## Ga6InSb4As3 [R3m]
DFT-PBEsol results
V/N: 26.8 A^3/atom